{"compound": "monoclinic Ba2NiH4", "space_group": "C2/c", "method": "r2SCAN shifted to the HSE06 gap", "static refractive index n(0)": 2.56, "ε∞": 6.56, "refractive index at a wavelength of 589 nm": 3.03, "zero-frequency electronic birefringence Δn(0)": 0.090, "birefringence (λ = 589 nm)": 0.110, "photon energy at which the direct absorption coefficient reaches 1 μm⁻¹ [eV]": 1.46}